Calculated properties

amorphous W52Ir40Pt8 / r2SCAN (remark: a learned potential made the glass) / mass density (ρ) 19.91 g/cm³ / average coordination number Z 12.1 / avg. bond length 2.797 Å / formation energy E_f 0.0513 eV atom⁻¹
amorphous Ta50Ti30Pb20 oxide / r2SCAN with HSE06's shift (remark: a learned potential made the glass) / calculated Tauc optical gap 4.08 eV / refractive index at 633 nm 2.248
a-Zn₀.₆Ga₀.₄O₁.₂ / r2SCAN with HSE06's shift (remark: a learned potential made the glass) / refractive index at 633 nm 1.962
amorphous Ti90Al10 oxide / r2SCAN with HSE06's shift (remark: a learned potential made the glass) / calculated Tauc optical gap 4.07 eV / refractive index at 633 nm 2.344
a-Si₀.₅₉K₀.₂₁Al₀.₁B₀.₁O₁.₅₉ / r2SCAN (remark: a learned potential made the glass) / static relative permittivity 5.38
amorphous silicon boron oxynitride (Si₀.₇₃B₀.₂₇O₀.₃₉₉N₀.₉₇₇) / r2SCAN (remark: a learned potential made the glass) / static relative permittivity 6.75
amorphous Fe₀.₄₈B₀.₃₂Co₀.₁₄Mo₀.₀₆ alloy / r2SCAN (remark: a learned potential made the glass) / mass density (ρ) 7.484 g/cm³ / average coordination number Z 11.8 / avg. bond length 2.403 Å / formation energy E_f -0.0236 eV atom⁻¹
amorphous Si56Zr23B21 oxide / r2SCAN (remark: a learned potential made the glass) / static relative permittivity 6.26